Formula; Space group; System; Functional; Remark; Result
h-boron nitride; P6₃/mmc; complex of an interstitial hydrogen atom and a nitrogen vacancy, at the measured lattice, charge 0, atom: B with 1 H at 1.18 Å and 2 N at 1.43 Å, 1.2 Å from the defect; r2SCAN ΔSCF; such values missed their lab check, which had only other elements; "core-level B 1s binding-energy shift (relative to the perfect crystal) -0.67 eV; initial-state part of the B 1s shift (relative to the perfect crystal) -0.41 eV; final-state (screening) part of the B 1s shift (relative to the perfect crystal) -0.26 eV"
bare TiN(100) surface; -; "B atom (in B2H5; bonded to 3 H and B, and to Ti of the surface) of the adsorbed product of the step B2H6 → H* + B2H5* (B2H6 dissociates at its B-H bond), coverage 0.86 × 10¹⁴ cm⁻²"; PBEsol ΔSCF on r2SCAN+rVV10 geometries; "not checked against measurements; the product may have lower forms"; core-level B 1s binding-energy shift (relative to B bonded to 4 H and B in gaseous B2H6, after adding the adsorbate-free surface's work function) -4.44 eV